Simulation summary

Q: What does r²SCAN give for an O atom (bonded to 2 Ga and 1 Zn; 3.87 Å from the defect) at an O vacancy (charge 0; the missing O was bonded to 2 Ga and 1 Zn; nearest metals Ga at 1.5 Å, Ga at 1.6 Å, Zn at 1.9 Å, Ga at 3.5 Å and Zn at 3.5 Å) in amorphous phase of In-Ga-Zn-O with 1:3:2 cation stoichiometry (remark: not checked against measurements; a learned potential made the glass; with the core hole its sign may differ)?
A: The O 1s BE shift (initial state only) vs. mean O BE of the defect-free film is -0.08 eV and the ΔEB(O 1s, initial state) with respect to the same site in the defect-free cell is -0.03 eV.

Task: estimate the r²SCAN result for an O atom (bonded to 2 Ga and 1 Zn; 3.38 Å from the defect) at interstitial H (charge -1; as H on metal; nearest metals Zn at 1.6 Å, Zn at 1.8 Å, Ga at 3.1 Å, Ga at 3.1 Å and Zn at 3.3 Å) in amorphous Ga-Zn oxide (Ga:Zn = 1:1) (remark: not checked against measurements; a learned potential made the glass; usually not the lowest form at this charge; without the cell's charged background, about 0.2 eV higher per unit of positive charge; with the core hole its sign may differ).
Answer: O 1s BE shift (initial state only) vs. mean O BE of the defect-free film 0.12 eV and ΔEB(O 1s, initial state) with respect to the same site in the defect-free cell -0.08 eV

Q: What does r²SCAN give for an O atom (bonded to 3 Ga; 2.66 Å from the defect) at an O vacancy holding two H (charge 0; as two H on metals; the missing O was bonded to 3 Ga; nearest metals Ga at 1.7 Å, Ga at 2.1 Å, Ga at 2.9 Å, Ga at 3.2 Å and Ga at 3.5 Å) in am-Ga2O3 (remark: not checked against measurements; a learned potential made the glass; with the core hole its sign may differ)?
A: The O 1s BE shift (initial state only) vs. mean O BE of the defect-free film is -0.04 eV and the ΔEB(O 1s, initial state) with respect to the same site in the defect-free cell is -0.59 eV.

Task: estimate the r²SCAN result for an O atom (bonded to 2 In, 1 Ga and 1 Zn; 3.58 Å from the defect) at interstitial H (charge +1; as a hydroxyl; nearest metals Ga at 2.5 Å, Zn at 2.6 Å, Zn at 2.8 Å, In at 2.9 Å and In at 2.9 Å) in amorphous phase of In-Ga-Zn-O with 2:3:1 cation stoichiometry (remark: not checked against measurements; a learned potential made the glass; without the cell's charged background, about 0.2 eV higher per unit of positive charge; with the core hole its sign may differ).
Answer: O 1s BE shift (initial state only) vs. mean O BE of the defect-free film 0.49 eV and ΔEB(O 1s, initial state) with respect to the same site in the defect-free cell 0.18 eV

Q: What does r²SCAN give for an O atom (bonded to 2 Ga and 1 Zn; 2.64 Å from the defect) at an O vacancy (charge 0; the missing O was bonded to 2 Ga and 1 Zn; nearest metals Zn at 1.5 Å, Ga at 1.6 Å, Ga at 1.8 Å, Ga at 3.1 Å and Ga at 3.3 Å) in amorphous Ga-Zn mixed oxide with a molar Ga-to-Zn ratio of 2:1 (remark: not checked against measurements; a learned potential made the glass; with the core hole its sign may differ)?
A: The O 1s BE shift (initial state only) vs. mean O BE of the defect-free film is -0.39 eV and the ΔEB(O 1s, initial state) with respect to the same site in the defect-free cell is -0.17 eV.

Q: What does r²SCAN give for an O atom (bonded to 3 Ga; 2.88 Å from the defect) at an O vacancy holding two H (charge 0; as two H on metals; the missing O was bonded to 1 In and 2 Ga; nearest metals Ga at 2.0 Å, In at 2.0 Å, Ga at 2.4 Å, Ga at 3.0 Å and Ga at 3.2 Å) in amorphous In-Ga oxide (In:Ga = 1:5) (remark: not checked against measurements; a learned potential made the glass; with the core hole its sign may differ)?
A: The O 1s BE shift (initial state only) vs. mean O BE of the defect-free film is 0.27 eV and the ΔEB(O 1s, initial state) with respect to the same site in the defect-free cell is -0.04 eV.

Q: What does r²SCAN give for an O atom (bonded to 2 Ga and 2 Zn; 3.97 Å from the defect) at an O vacancy holding two H (charge +2; as one H on metal and a hydroxyl; the missing O was bonded to 3 Ga; nearest metals Ga at 1.9 Å, Ga at 2.0 Å, Ga at 2.1 Å, Zn at 3.0 Å and Ga at 3.1 Å) in amorphous Ga-Zn mixed oxide with a molar Ga-to-Zn ratio of 5:1 (remark: not checked against measurements; a learned potential made the glass; without the cell's charged background, about 0.2 eV higher per unit of positive charge; with the core hole its sign may differ)?
A: The O 1s BE shift (initial state only) vs. mean O BE of the defect-free film is 0.13 eV and the ΔEB(O 1s, initial state) with respect to the same site in the defect-free cell is 0.04 eV.

Task: estimate the r²SCAN result for an O atom (bonded to 1 In and 2 Ga; 3.54 Å from the defect) at interstitial H (charge +1; as a hydroxyl; nearest metals Ga at 2.4 Å, In at 2.6 Å, Ga at 2.7 Å, Ga at 3.1 Å and Ga at 3.2 Å) in amorphous phase of In-Ga-Zn-O with 3:2:1 cation stoichiometry (remark: not checked against measurements; a learned potential made the glass; includes a lasting rearrangement of the glass; without the cell's charged background, about 0.2 eV higher per unit of positive charge; with the core hole its sign may differ).
Answer: O 1s BE shift (initial state only) vs. mean O BE of the defect-free film 0.54 eV and ΔEB(O 1s, initial state) with respect to the same site in the defect-free cell -0.10 eV

Q: What does r²SCAN give for an O atom (bonded to 3 In and 1 Ga; 3.72 Å from the defect) at interstitial H (charge -1; as a hydroxyl; nearest metals Ga at 2.3 Å, In at 2.6 Å, In at 2.8 Å, Ga at 3.0 Å and In at 3.3 Å) in amorphous In-Ga mixed oxide with a molar In-to-Ga ratio of 3:1 (remark: not checked against measurements; a learned potential made the glass; the structure isn't a minimum in HSE06; it may ionize in a larger cell; metals trap two of the electrons, and in HSE06 such forms are almost never as stable as charge +1; includes a lasting rearrangement of the glass; without the cell's charged background, about 0.2 eV higher per unit of positive charge; with the core hole its sign may differ)?
A: The O 1s BE shift (initial state only) vs. mean O BE of the defect-free film is -0.05 eV and the ΔEB(O 1s, initial state) with respect to the same site in the defect-free cell is -0.02 eV.

Task: estimate the r²SCAN result for an O atom (bonded to 2 In and 2 Ga; 3.65 Å from the defect) at interstitial H (charge +1; as a hydroxyl; nearest metals Ga at 2.4 Å, Ga at 2.4 Å, Ga at 2.7 Å, In at 3.1 Å and Ga at 3.1 Å) in amorphous phase of In-Ga-Zn-O with 1:4:1 cation stoichiometry (remark: not checked against measurements; a learned potential made the glass; without the cell's charged background, about 0.2 eV higher per unit of positive charge; with the core hole its sign may differ).
Answer: O 1s BE shift (initial state only) vs. mean O BE of the defect-free film 0.21 eV and ΔEB(O 1s, initial state) with respect to the same site in the defect-free cell 0.58 eV

Q: What does r²SCAN give for an O atom (bonded to 3 Ga; 3.45 Å from the defect) at an O vacancy (charge 0; the missing O was bonded to 3 In and 1 Ga; nearest metals Ga at 1.8 Å, In at 2.0 Å, In at 2.0 Å, In at 2.8 Å and In at 3.6 Å) in amorphous In-Ga mixed oxide with a molar In-to-Ga ratio of 1:2 (remark: not checked against measurements; a learned potential made the glass; with the core hole its sign may differ)?
A: The O 1s BE shift (initial state only) vs. mean O BE of the defect-free film is 0.76 eV and the ΔEB(O 1s, initial state) with respect to the same site in the defect-free cell is -0.06 eV.

Task: estimate the r²SCAN result for an O atom (bonded to 4 In; 2.58 Å from the defect) at an O vacancy holding two H (charge 0; as two H on metals; the missing O was bonded to 4 In; nearest metals In at 1.9 Å, In at 2.1 Å, In at 2.4 Å, In at 2.6 Å and In at 3.4 Å) in amorphous In-Zn oxide (In:Zn = 2:1) (remark: not checked against measurements; a learned potential made the glass; with the core hole its sign may differ).
Answer: O 1s BE shift (initial state only) vs. mean O BE of the defect-free film 0.25 eV and ΔEB(O 1s, initial state) with respect to the same site in the defect-free cell -0.40 eV

Q: What does r²SCAN give for an O vacancy holding two H (charge 0) in amorphous phase of In-Ga-Zn-O with 4:1:1 cation stoichiometry (remark: not checked against measurements; a learned potential made the glass; with the core hole its sign may differ; some sites include a lasting rearrangement of the glass)?
A: The initial-state O 1s BE shift (avg. over O within 4 Å of the defect vs. same atoms without it, avg. of 7 sites) is -0.01 eV, the O 1s core-level shift ΔEB in the initial-state approximation, averaged over all O within 4 Å of the defect and referenced to those atoms without the defect (lowest value among 7 sites) is -0.11 eV, the initial-state O 1s binding energy shift (averaged over O atoms within 4 Å of the defect, relative to the same atoms in the defect-free structure, maximum of 7 sites) is 0.05 eV and the 1σ spread of the initial-state O 1s core-level shift over 7 defect sites, each averaged over all O within 4 Å of the defect, referenced to the same atoms without the defect is 0.06 eV.

Q: What does r²SCAN give for an O atom (neighbours Ga at 2.11 Å (which has 5 O), In at 2.16 Å (5 O), In at 2.18 Å (5 O), In at 2.20 Å (6 O); 3.09 Å from the defect) at an O vacancy (charge +2; the missing O was bonded to 1 Ga and 2 Zn; nearest metals Zn at 2.1 Å, Ga at 2.1 Å, Zn at 2.9 Å, In at 2.9 Å and Ga at 3.1 Å) in amorphous InGaZnO4 (cooled at 3 K/ps) (remark: not checked against measurements; a learned potential made the glass; includes a lasting rearrangement of the glass; without the cell's charged background, about 0.2 eV higher per unit of positive charge; with the core hole its sign may differ)?
A: The O 1s BE shift (initial state only) vs. mean O BE of the defect-free film is -0.12 eV and the ΔEB(O 1s, initial state) with respect to the same site in the defect-free cell is -0.55 eV.

Task: estimate the r²SCAN result for an O atom (bonded to 1 Ga and 3 Zn; 3.95 Å from the defect) at interstitial H (charge -1; as H on metal; nearest metals Zn at 1.6 Å, Zn at 1.7 Å, Zn at 2.7 Å, Zn at 2.9 Å and Zn at 3.0 Å) in amorphous Ga-Zn oxide (Ga:Zn = 1:5) (remark: not checked against measurements; a learned potential made the glass; usually not the lowest form at this charge; includes a lasting rearrangement of the glass; without the cell's charged background, about 0.2 eV higher per unit of positive charge; with the core hole its sign may differ).
Answer: O 1s BE shift (initial state only) vs. mean O BE of the defect-free film -0.57 eV and ΔEB(O 1s, initial state) with respect to the same site in the defect-free cell -0.44 eV

Q: What does r²SCAN give for an O atom (bonded to 3 In; 2.89 Å from the defect) at an O vacancy holding two H (charge 0; as two H on metals; the missing O was bonded to 3 In; nearest metals In at 1.8 Å, In at 2.2 Å, In at 2.3 Å, In at 3.1 Å and In at 3.3 Å) in amorphous In-Zn oxide (In:Zn = 5:1) (remark: not checked against measurements; a learned potential made the glass; includes a lasting rearrangement of the glass; with the core hole its sign may differ)?
A: The O 1s BE shift (initial state only) vs. mean O BE of the defect-free film is -0.12 eV and the ΔEB(O 1s, initial state) with respect to the same site in the defect-free cell is 0.01 eV.